Computed values

Calculations on Mg<sub>2</sub>Cr<sub>2</sub>O<sub>7</sub> (C2/m) with r²SCAN yield a formation energy from the elements of -2.33 eV atom⁻¹.